{"compound": "orthorhombic Ti4Mn3Co", "space_group": "Pmmm, orthorhombic", "method": "r2SCAN meta-GGA", "D_calc [g/cm^3]": 6.28}
{"compound": "monoclinic AgMnS2", "space_group": "C2/m, monoclinic", "method": "r2SCAN meta-GGA", "remark": "elastically unstable", "D_calc [g/cm^3]": 4.79}
{"compound": "orthorhombic AgBi3", "space_group": "Imm2, orthorhombic", "method": "r²SCAN+rVV10", "D_calc [g/cm^3]": 10.6}
{"compound": "tetragonal La2Cu4AlSn3", "space_group": "P-4m2, tetragonal", "method": "r2SCAN meta-GGA", "D_calc [g/cm^3]": 7.36}
{"compound": "rhombohedral lanthanum lutetium oxide (LaLuO3)", "space_group": "R-3c, rhombohedral", "method": "r2SCAN meta-GGA", "D_calc [g/cm^3]": 8.15}
{"compound": "tetragonal Sr2Pt4Ga3Ge", "space_group": "P-4m2, tetragonal", "method": "r2SCAN meta-GGA", "remark": "elastically unstable", "D_calc [g/cm^3]": 10.4}
{"compound": "monoclinic sodium copper trifluoride (NaCuF3)", "space_group": "P21/c, monoclinic", "method": "r2SCAN meta-GGA", "remark": "elastically unstable", "D_calc [g/cm^3]": 4.10}
{"compound": "monoclinic NpV2PoO8", "space_group": "Cm, monoclinic", "method": "r²SCAN+U", "D_calc [g/cm^3]": 6.52}
{"compound": "rhombohedral lanthanum aluminate", "method": "r2SCAN meta-GGA", "D_calc [g/cm^3]": 6.51, "expt.": "density 6.51 g/cm³ (pseudocubic perovskite, single crystal, 298 K)"}
{"compound": "La2PtGa7", "space_group": "P-4m2", "method": "r2SCAN meta-GGA", "D_calc [g/cm^3]": 7.98}
{"compound": "SnGe4O9", "space_group": "C2", "method": "r2SCAN meta-GGA", "remark": "elastically unstable", "D_calc [g/cm^3]": 5.13}
{"compound": "tetragonal Ag3SbO4", "space_group": "P4122, tetragonal", "method": "r2SCAN meta-GGA", "D_calc [g/cm^3]": 7.58}
{"compound": "monoclinic Au3InBi", "space_group": "P21/m, monoclinic", "method": "r2SCAN meta-GGA", "remark": "elastically unstable", "D_calc [g/cm^3]": 13.7}
{"compound": "LaRuP", "space_group": "P213", "method": "r2SCAN meta-GGA", "remark": "elastically unstable", "D_calc [g/cm^3]": 7.23}
{"compound": "Cr2CoPd9", "space_group": "P4/mmm", "method": "r2SCAN meta-GGA", "D_calc [g/cm^3]": 10.6}
{"compound": "orthorhombic Sc3AgC", "space_group": "Imma, orthorhombic", "method": "r2SCAN meta-GGA", "D_calc [g/cm^3]": 4.64}
{"compound": "BaPtAuSn2", "space_group": "P4/nmm", "method": "r2SCAN meta-GGA", "D_calc [g/cm^3]": 10.1}
{"compound": "Mn3Nb(PO4)6", "space_group": "R3", "method": "r²SCAN+U", "D_calc [g/cm^3]": 3.25}
{"compound": "AFI-type silica", "method": "r2SCAN meta-GGA", "D_calc [g/cm^3]": 1.70, "expt.": "SiO2 (amorphous, fused quartz fiber): density 2.2 g/cm³"}
{"compound": "orthorhombic Au4BiSb", "space_group": "Amm2, orthorhombic", "method": "r2SCAN meta-GGA", "remark": "elastically unstable", "D_calc [g/cm^3]": 13.4}
{"compound": "tetragonal Ca2Pt4GeAs3", "space_group": "P-4m2, tetragonal", "method": "r2SCAN meta-GGA", "D_calc [g/cm^3]": 10.1}
{"compound": "orthorhombic vanadium pentoxide (V2O5)", "space_group": "Cmcm, orthorhombic", "method": "r²SCAN+rVV10", "remark": "elastically unstable", "D_calc [g/cm^3]": 3.09, "expt.": "V2O5 (orthorhombic, Pmmn): density 3.35 g/cm³ (theoretical density)"}
{"compound": "tetragonal CaLa2Au2", "space_group": "P4/mbm, tetragonal", "method": "r2SCAN meta-GGA", "remark": "elastically unstable", "D_calc [g/cm^3]": 8.16}
{"compound": "AgAs2O6", "space_group": "C2/c", "method": "r2SCAN meta-GGA", "remark": "elastically unstable", "D_calc [g/cm^3]": 4.60}
{"compound": "monoclinic K2Nb3Br9", "space_group": "C2/m, monoclinic", "method": "r²SCAN+rVV10", "remark": "elastically unstable", "D_calc [g/cm^3]": 4.42}
{"compound": "Sc5Pt6Al", "space_group": "Immm", "method": "r2SCAN meta-GGA", "D_calc [g/cm^3]": 11.5}
{"compound": "orthorhombic cesium hydride (CsH)", "space_group": "Cmcm, orthorhombic", "method": "r²SCAN+rVV10", "remark": "elastically unstable", "D_calc [g/cm^3]": 3.94, "expt.": "CsH (cubic, Fm-3m): density 3.42 g/cm³ (298 K)"}
{"compound": "hexagonal sodium carbonate (Na2CO3)", "space_group": "P63/mmc, hexagonal", "method": "r2SCAN meta-GGA", "remark": "elastically unstable", "D_calc [g/cm^3]": 2.44, "expt.": "Na2CO3 (C2/m): density 2.5 g/cm³ (powder, 298 K, approximate value)"}
{"compound": "hexagonal Sc6Sn2As", "space_group": "P-62m, hexagonal", "method": "r2SCAN meta-GGA", "D_calc [g/cm^3]": 4.80}
{"compound": "orthorhombic SrBiAs", "space_group": "Cmcm, orthorhombic", "method": "r²SCAN+rVV10", "D_calc [g/cm^3]": 6.85}
{"compound": "tetragonal Ag2CuPSe4", "space_group": "I-4, tetragonal", "method": "r2SCAN meta-GGA", "D_calc [g/cm^3]": 5.57}
{"compound": "D03 tricopper antimonide", "method": "r2SCAN meta-GGA", "remark": "elastically unstable", "D_calc [g/cm^3]": 8.84}